Simulation summary

[HSE06 ΔSCF on r2SCAN+rVV10 geometries] (-111)-oriented monoclinic HfO2 after surface hydroxylation (2.3 × 10¹⁴ terminal and 2.3 × 10¹⁴ bridging OH groups/cm²), surface O atom (bonded to H and Hf, and to Si of the adsorbate; donating an H bond to F; 0.2 Å above the adsorbate-free surface's top heavy atom) beside reacted SiMe3F (split into C3H9Si (on O) and F (on Hf)), surface coverage 0.76 nm⁻² (remark: its lab check passed, but had no case like this; other products may be lower): core-level O 1s binding energy (from the vacuum level of the adsorbate-free surface, calibrated to one measured line) = 537.67 eV, core-level O 1s binding-energy shift (relative to the substrate's own line) = 2.48 eV
[r2SCAN ΔSCF on r2SCAN+rVV10 geometries] hydroxylated monoclinic ZrO2(-111) surface (4.5 bridging OH/nm²), surface O atom (bonded to Zr, and to Zr of the adsorbate; accepting an H bond from O; 0.3 Å above the adsorbate-free surface's top heavy atom) beside the adsorbed product of the step O-Zr(C5H5)(NMe2)2* + O3 → O-Zr(C5H5)(NMe2)(NMeCH2-OOOH)* (earlier: ZrCp(NMe2)3 binds at O-H and loses NMe2 as HNMe2), surface coverage 0.75 nm⁻² (remark: its lab check passed, but had no case like this; the product may have lower forms): core-level O 1s binding energy (from the vacuum level of the adsorbate-free surface, calibrated to one measured line) = 534.18 eV, core-level O 1s binding-energy shift (relative to the substrate's own line) = -0.48 eV, initial-state part of the O 1s shift (relative to the substrate's own line) = -0.37 eV, final-state (screening) part of the O 1s shift (relative to the substrate's own line) = -0.11 eV